DFT results

Formula	Space group	System	Theory	Remark	Result
SnGe5N8	R-3m	-2.4% biaxial strain in the (11-20) plane	r²SCAN	-	energy relative to the unstrained cell 22.30 meV/atom; mean in-plane stress, positive in tension -14.01 GPa
tetragonal Ge5Na	P-42_1m	+2% uniaxial strain along [110]	r²SCAN	doubtful	energy relative to the unstrained cell 3.342 meV/atom
monoclinic CGeSi10	Cm	+3.38% shear strain between [010] and [001]	PBE	-	energy relative to the unstrained cell 3.404 meV/atom; shear stress 1.707 GPa
rhombohedral BiFeO3	R3c	-3% biaxial strain in the (0001) plane	PET-OMat-S (machine-learned potential)	not the ground state	energy relative to the unstrained cell 21.93 meV/atom; mean in-plane stress, positive in tension -9.324 GPa
rock-salt SnTe	-	+2% biaxial strain in the (001) plane	MACE-MPA-0 (machine-learned potential)	-	energy relative to the unstrained cell 8.024 meV/atom; mean in-plane stress, positive in tension 1.881 GPa
tetragonal Ba2ISb	P4/mmm	+1.6% biaxial strain in the (001) plane	PBE	-	energy relative to the unstrained cell 3.882 meV/atom; mean in-plane stress, positive in tension 0.848 GPa
trigonal AlGaInP3	P3m1	+2% biaxial strain in the (0001) plane	AM05	-	energy relative to the unstrained cell 8.584 meV/atom; mean in-plane stress, positive in tension 3.084 GPa
Mo3InSe3	P63/m	+3% uniaxial strain along [11-20]	LDA	-	energy relative to the unstrained cell 1.897 meV/atom; uniaxial stress, positive in tension 0.933 GPa
Pb3SnO4	Pm	+2% biaxial strain in the (001) plane	rev-vdW-DF2	-	energy relative to the unstrained cell 3.699 meV/atom; mean in-plane stress, positive in tension 1.697 GPa
Ga5AlP6	P3m1	+2.25% shear strain between [0001] and [1-100]	PBEsol	-	energy relative to the unstrained cell 1.452 meV/atom; shear stress 1.016 GPa
tetragonal Cd2CuMn	P4/mmm	+2.4% biaxial strain in the (001) plane, other dimensions held	MACE-MPA-0 (machine-learned potential)	-	energy relative to the unstrained cell 9.452 meV/atom; mean in-plane stress, positive in tension 3.508 GPa
ZrWMo4N6	P3m1	+2.4% uniaxial strain along [1-100]	PET-MAD-S 1.6 (machine-learned potential)	-	energy relative to the unstrained cell 5.792 meV/atom; uniaxial stress, positive in tension 7.359 GPa
tetragonal Cr2O6RbY	P4/mmm	-2.4% uniaxial strain along [100]	MACE-MPA-0 (machine-learned potential)	-	energy relative to the unstrained cell 3.599 meV/atom; uniaxial stress, positive in tension -4.160 GPa
orthorhombic AlCu	Pmmn	+2.4% biaxial strain in the (010) plane	r²SCAN	doubtful	energy relative to the unstrained cell 7.789 meV/atom
tetragonal ordered Rb0.6Na0.4Br	I4/mmm	+3% biaxial strain in the (001) plane	PET-MAD-S 1.6+D3(BJ) (machine-learned potential)	-	energy relative to the unstrained cell 7.594 meV/atom; mean in-plane stress, positive in tension 1.060 GPa
tetragonal ordered Sn0.2Si0.8C	I-4m2	+1.5% biaxial strain in the (001) plane	GFN1-xTB (tight binding)	-	energy relative to the unstrained cell 5.529 meV/atom; mean in-plane stress, positive in tension 4.990 GPa
tetragonal ordered Hf0.5Ti0.5O2	I-4m2	+2.4% biaxial strain in the (001) plane	PET-MAD-S 1.6 (machine-learned potential)	-	energy relative to the unstrained cell 12.60 meV/atom; mean in-plane stress, positive in tension 6.612 GPa
orthorhombic ordered GaP0.5As0.5	Pmn2_1	+2% biaxial strain in the (001) plane	PBE+D3(BJ)	-	energy relative to the unstrained cell 6.309 meV/atom; mean in-plane stress, positive in tension 2.284 GPa
monoclinic Ba2Cd3Li2Sn3	Cm	-2.25% biaxial strain in the (100) plane	PET-OMAD-S (machine-learned potential)	-	energy relative to the unstrained cell 3.884 meV/atom; mean in-plane stress, positive in tension -1.141 GPa
monoclinic AlAs6In6P	Cm	+2% biaxial strain in the (010) plane, other dimensions held	r²SCAN	-	energy relative to the unstrained cell 9.515 meV/atom; mean in-plane stress, positive in tension 2.710 GPa
orthorhombic HfPtSi	Pnma	+1% biaxial strain in the (001) plane	r²SCAN	-	energy relative to the unstrained cell 3.463 meV/atom; mean in-plane stress, positive in tension 3.462 GPa
CoFe	Cmm2	+3% biaxial strain in the (010) plane	MEAM (force field)	-	energy relative to the unstrained cell 23.34 meV/atom; mean in-plane stress, positive in tension 10.22 GPa
GeBiSb3Te7	P3m1	+1.5% biaxial strain in the (0001) plane	rev-vdW-DF2	-	energy relative to the unstrained cell 2.962 meV/atom; mean in-plane stress, positive in tension 0.983 GPa
PbSiP2	P3m1	-1.6% biaxial strain in the (0001) plane	SevenNet-l3i5+D3(BJ) (machine-learned potential)	-	energy relative to the unstrained cell 2.767 meV/atom; mean in-plane stress, positive in tension -1.112 GPa
olivine-type AsLiMnO4	-	+0.5% uniaxial strain along [001]	PET-OMat-S (machine-learned potential)	not the ground state	energy relative to the unstrained cell 0.122 meV/atom; uniaxial stress, positive in tension 0.666 GPa
rhombohedral Bi2FeO6Ru	R3	+0.8% uniaxial strain along [0001]	MACE-MPA-0 (machine-learned potential)	-	energy relative to the unstrained cell 0.234 meV/atom; uniaxial stress, positive in tension 0.705 GPa
trigonal C2PbSi	P3m1	-1.5% biaxial strain in the (10-10) plane	PBE	-	energy relative to the unstrained cell 6.778 meV/atom; mean in-plane stress, positive in tension -5.178 GPa
rhombohedral ordered Ga0.2Al0.8As	R3m	+2.4% uniaxial strain along [0001]	PBEsol	-	energy relative to the unstrained cell 5.035 meV/atom; uniaxial stress, positive in tension 2.971 GPa
trigonal AgAsClIn	P3m1	+2% biaxial strain in the (0001) plane, other dimensions held	r²SCAN	-	energy relative to the unstrained cell 7.038 meV/atom; mean in-plane stress, positive in tension 1.918 GPa
tetragonal BaO6SrTi2	P4mm	+3% biaxial strain in the (001) plane	CHGNet 0.3.0 (machine-learned potential)	-	energy relative to the unstrained cell 17.08 meV/atom; mean in-plane stress, positive in tension 6.902 GPa
monoclinic ordered Ga0.5Al0.5N	Pm	+2.4% biaxial strain in the (010) plane, other dimensions held	PET-MAD-S 1.6 (machine-learned potential)	-	energy relative to the unstrained cell 17.61 meV/atom; mean in-plane stress, positive in tension 10.35 GPa
Ga3SSeTe	-	atomically thin sheet, +1.5% biaxial strain in its plane	LDA	-	energy relative to the unstrained cell 3.598 meV/atom; mean in-plane stress, positive in tension 1.350 N/m